Calculated properties

crystal & space group & case & theory & defect formation energy [eV] \\
\hline
Zr2MoO6 & P-1 & neutral Mo vacancy, Mo-rich & r2SCAN+U & 4.40 \\
Tb$_{2}$MnIr$_{3}$ & #194 & point defect V$_{\mathrm{Mn}}^{0}$, Mn-rich regime & DFT-r2SCAN & 2.43 \\